HfVN₂ (P6̄m2) was studied in PET-OMat-S (machine-learned potential), where its formation enthalpy equals -1.3 eV atom⁻¹.
TiV2NbO8 (Cmm2) was studied in SCAN (remark: doubtful: it includes the strain energy of another functional's geometry), where its formation enthalpy equals -2.9 eV atom⁻¹.
Within GGA-PBEsol, Ge₇Si (P3m1) ((0001)-plane biaxial strain: +1%) is found to have a total energy per atom referenced to zero strain of 2.326 meV atom⁻¹ and a mean in-plane stress σ_∥ (positive = tensile) of 1.676 GPa.
Ti₃VO₈ (Cm) ((001)-plane biaxial strain: -3%) was studied in r²SCAN, where its atomic volume equals 11 Å³ per atom.
MgZn₃Se₄ (P3m1) was studied in SevenNet-0 (machine-learned potential) (remark: without LO-TO splitting), where its highest optical phonon frequency at Γ equals 280 1/cm.
Within GW (G0W0 from PBE), ZrPtS₄ (P2/m) (uniaxial strain ε = +2.4% along [010]) is found to have a calculated band gap E_g of 1.2 eV.
Ga₅AlAs₆ (Cm) (+1% biaxial (001) strain at constant perpendicular cell length) was studied in GGA-PBE, where its total energy per atom referenced to zero strain equals 2.154 meV atom⁻¹ and its mean in-plane stress σ_∥ (positive = tensile) equals 1.440 GPa.
Within GGA-PBE, Li₂Be₂CTe (P4mm) (external pressure of 20 GPa) is found to have a relative volume variation of -19.88 %.
Y₂ScInN₄ (P2/m) was studied in DFT-LDA, where its calculated band gap E_g equals 0.6 eV.
Within GGA-PBEsol, AuCoAs (P6̄2m) (external pressure of 5 GPa) is found to have an electronic DOS in a window of about ±0.2 eV centered on the Fermi energy of 0.944 states/eV per atom, a spin polarization P close to the Fermi level of -54.84 % and a max. atomic spin moment m_s of 0.820 μB.
Within GGA-PBEsol, HfMoO5 (Pmn21) (at 2 GPa) is found to have an atomic volume of 14 Å³ per atom.
CaCu₂O₂ (I4₁/amd) (cell parameters taken from SrCu₂O₂) was studied in GGA-PBE (remark: without LO-TO splitting), where its highest optical phonon frequency at Γ equals 522 1/cm.
GaTaC₂ (P6₃mc) was studied in GGA-PBEsol, where its harmonic average of the effective mass of holes over crystal directions equals 0.985 m_e.
wurtzite SiGe ((0001)-plane biaxial strain: +1.2%) was studied in DFT-LDA, where its wavenumber of the lowest-lying optical phonon at the Brillouin zone centre (negative if imaginary) equals 71.96 1/cm.
Ti₂N₂O (Cmc2₁) was studied in GGA-PBEsol, where its CBM effective mass equals 0.93 m_e.
Within GGA-PBE, Al₂Ir (P4/mmm) is found to have an atomic volume of 17 Å³ per atom.